{"compound": "CH3CHOH adsorbed on the (0001) face of ruthenium with an existing adlayer of 1.9 EtCp/nm²", "system": "supercell area of 1.59 nm²", "method": "RPBE//rev-vdW-DF2", "remark": "the same calculation in rev-vdW-DF2 missed its lab check on clean surfaces; the clean surface's cell may differ in width", "shift in adsorption energy vs. the clean surface (positive if weaker) [eV]": 0.23}
{"compound": "H-precovered Mo(110) (10.7 H per nm²) with adsorbed MoF5", "system": "supercell area of 1.12 nm²", "method": "RPBE//rev-vdW-DF2", "remark": "the same calculation in rev-vdW-DF2 missed its lab check on clean surfaces; an adsorbed state may be short-lived; it may split as it lands", "shift in adsorption energy vs. the clean surface (positive if weaker) [eV]": 1.15}